Simulation summary

formula & space group & system & method & remark & average P–O bond length over 3 bonds to the defect P [angstrom] \\
\hline
alpha-quartz SiO2 & P3221 & P on Si's site next to S on O's site, charge -1, C1 symmetry & HSE06 at r2SCAN's lattice & further local modes may be missing & 1.646 \\